Simulation summary

According to HSE06, AlGa₂In₄As₇ (space group C2, monoclinic) ((001) biaxial strain, ε∥ = +1.6%, ε⊥ = 0) has a ⟨dNN⟩ of 2.541 Å, a smallest first-neighbour distance of indium of 2.650 Å and a longest center-to-vertex distance in the In coordination polyhedron of 2.669 Å.
According to r2SCAN, Au3Mg4 (space group Immm) (on the lattice of Au3Ag4) has a ⟨dNN⟩ of 2.829 Å and a ⟨dNN⟩ (Mg site, 12-fold coordination) of 2.908 Å.
According to r2SCAN, Ba2La2O5 (space group P21/c) (+1.5% biaxial strain in the (001) plane, other dimensions held) has a ⟨dNN⟩ of 2.429 Å, a smallest first-neighbour distance of lanthanum of 2.267 Å and a longest center-to-vertex distance in the La coordination polyhedron of 2.662 Å.
At the PBEsol level, MnFe2Al3 (space group Cmmm) (on the lattice of MnFe2Ga3) shows a ⟨dNN⟩ of 2.585 Å and a ⟨dNN⟩ (Al site, 12-fold coordination) of 2.611 Å.
At the PBEsol level, Fe₄MnTi (space group F4̄3m, cubic) (under +3.38% shear between [001] and [110]) shows a ⟨dNN⟩ of 2.433 Å, a smallest first-neighbour distance of manganese of 2.695 Å and a longest center-to-vertex distance in the Mn coordination polyhedron of 2.899 Å.
According to r2SCAN, germanium carbide (space group P3m1, trigonal) (constrained to the SiC lattice) has a ⟨dNN⟩ of 1.795 Å and a d_avg (Ge site to first-shell neighbours) of 1.857 Å.
At the r2SCAN level, A15 V3Ge (space group Pm-3n) (+3.6% shear strain between [110] and [001]) shows a ⟨dNN⟩ of 2.437 Å, a smallest first-neighbour distance of vanadium of 2.366 Å and a longest center-to-vertex distance in the V coordination polyhedron of 2.994 Å.
According to r2SCAN+D3(BJ), WMoNb₂Se₈ (space group Pm, monoclinic) ((001) biaxial strain, ε = -2%) (remark: doubtful: the cell's symmetry or starting geometry may have kept it from a lower structure) has a ⟨dNN⟩ of 2.547 Å.
According to r2SCAN, Pd₃SrB (space group Imma, orthorhombic) (constrained to the SrNi₃B lattice) has a ⟨dNN⟩ of 2.258 Å and a ⟨dNN⟩ (Pd site, 2-fold coordination) of 2.093 Å.
At the r2SCAN level, YMg₃Te₄ (space group Cmmm, orthorhombic) ((001) biaxial strain, ε∥ = +3%, ε⊥ = 0) shows a ⟨dNN⟩ of 3.049 Å, a smallest first-neighbour distance of tellurium of 3.004 Å and a longest center-to-vertex distance in the Te coordination polyhedron of 3.155 Å.
At the PBEsol level, DyPo (space group R3̄m, rhombohedral) ((112̄0) biaxial strain, ε∥ = +2.4%, ε⊥ = 0) shows a ⟨dNN⟩ of 3.214 Å, a smallest first-neighbour distance of dysprosium of 3.214 Å and a longest center-to-vertex distance in the Dy coordination polyhedron of 3.251 Å.
According to PBEsol, lithium iron(III) oxide (space group I4₁/amd, tetragonal) (AFM ↑↓↑↓) has a ⟨dNN⟩ of 1.947 Å.
According to PBEsol, manganese dihydride (space group Pbcn, orthorhombic) (constrained to the MgH₂ lattice) has a ⟨dNN⟩ of 1.842 Å and a ⟨dNN⟩ (Mn site, 6-fold coordination) of 1.917 Å.
At the r2SCAN level, ZnCuCoMg (space group Pmmm, orthorhombic) (constrained to the MgRhCuZn lattice) shows a ⟨dNN⟩ of 2.643 Å and a ⟨dNN⟩ (Co site, 12-fold coordination) of 2.693 Å.
According to r2SCAN, 4H-silver (under +4.5% shear between [11̄00] and [112̄0]) has a ⟨dNN⟩ of 2.835 Å, a smallest first-neighbour distance of silver of 2.835 Å and a longest center-to-vertex distance in the Ag coordination polyhedron of 2.947 Å.
According to HSE06, Al₂Ru (space group Fddd, orthorhombic) (+3.6% strain along [010], no Poisson relaxation) has a ⟨dNN⟩ of 2.566 Å, a smallest first-neighbour distance of ruthenium of 2.566 Å and a longest center-to-vertex distance in the Ru coordination polyhedron of 2.739 Å.
According to r2SCAN+D3(BJ), PdPt₅S₁₂ (space group C2/m, monoclinic) (+1.6% strain along [100], no Poisson relaxation) has a ⟨dNN⟩ of 2.389 Å, a smallest first-neighbour distance of palladium of 2.394 Å and a longest center-to-vertex distance in the Pd coordination polyhedron of 2.402 Å.
At the r2SCAN level, AlGa₂B₂N₅ (space group Imm2, orthorhombic) (under +3.6% shear between [010] and [001]) shows a ⟨dNN⟩ of 1.689 Å, a smallest first-neighbour distance of gallium of 1.898 Å and a longest center-to-vertex distance in the Ga coordination polyhedron of 1.941 Å.
According to r2SCAN, Cd₄RbP₂Sb (space group R3̄m, rhombohedral) (constrained to the RbCd₄P₂As lattice) has a ⟨dNN⟩ of 2.714 Å and a ⟨dNN⟩ (Sb site, 6-fold coordination) of 2.881 Å.
According to r2SCAN, Bi₄Sn₄RbCs₃ (space group Cm, monoclinic) (-4.5% strain along [001], no Poisson relaxation) has a ⟨dNN⟩ of 3.239 Å, a smallest first-neighbour distance of rubidium of 3.761 Å and a longest center-to-vertex distance in the Rb coordination polyhedron of 3.804 Å.
At the r2SCAN level, In₂Ni₄Au₃ (space group C2/m, monoclinic) ((001) biaxial strain, ε∥ = +2%, ε⊥ = 0) shows a ⟨dNN⟩ of 2.660 Å, a smallest first-neighbour distance of indium of 2.636 Å and a longest center-to-vertex distance in the In coordination polyhedron of 2.949 Å.
At the PBEsol level, Al₂PtLa (space group P2₁/m, monoclinic) (constrained to the LaPtSn₂ lattice) shows a ⟨dNN⟩ of 2.791 Å and a d_avg (Al site to first-shell neighbours) of 2.682 Å.
According to PBEsol, Sc₃C₂Ge (space group P6₃/mmc, hexagonal) ((112̄0) biaxial strain, ε∥ = -2.25%, ε⊥ = 0) has a ⟨dNN⟩ of 2.336 Å, a smallest first-neighbour distance of germanium of 2.922 Å and a longest center-to-vertex distance in the Ge coordination polyhedron of 3.255 Å.
According to r2SCAN, SnGa₄Sb₂Te (space group Fmm2, orthorhombic) ((001) biaxial strain, ε∥ = +2.4%, ε⊥ = 0) has a ⟨dNN⟩ of 2.681 Å, a smallest first-neighbour distance of tin of 2.638 Å and a longest center-to-vertex distance in the Sn coordination polyhedron of 2.647 Å.
At the r2SCAN level, Mn₄NbTi₃ (space group Pmmm, orthorhombic) (under +4.5% shear between [010] and [100]) shows a ⟨dNN⟩ of 2.533 Å, a smallest first-neighbour distance of manganese of 2.533 Å and a longest center-to-vertex distance in the Mn coordination polyhedron of 2.643 Å.
According to r2SCAN, CuV₃ (space group Pm3̄m, cubic) (constrained to the V₃Au lattice) has a ⟨dNN⟩ of 2.723 Å and a ⟨dNN⟩ (Cu site, 12-fold coordination) of 2.723 Å.
According to PBEsol, CuAs₂O₆ (space group P1̄, triclinic) (constrained to the CuV₂O₆ lattice) has a ⟨dNN⟩ of 1.761 Å and a ⟨dNN⟩ (As site, 5-fold coordination) of 1.828 Å.
At the r2SCAN level, AlPd₃WMo₂Ge₂ (space group Pm, monoclinic) (constrained to the Mo₂WCo₃AlGe₂ lattice) shows a ⟨dNN⟩ of 2.402 Å and a d_avg (Pd site to first-shell neighbours) of 2.614 Å.
At the r2SCAN level, Ba2Mg6PbSi2 (space group Cm) (on the lattice of Ba2Mg6Si2Ge) shows a ⟨dNN⟩ of 2.853 Å and a ⟨dNN⟩ (Pb site, 5-fold coordination) of 2.911 Å.
At the r2SCAN level, AlGaBP₃ (space group Imm2, orthorhombic) (constrained to the InAlBP₃ lattice) shows a ⟨dNN⟩ of 2.268 Å and a ⟨dNN⟩ (Ga site, 4-fold coordination) of 2.380 Å.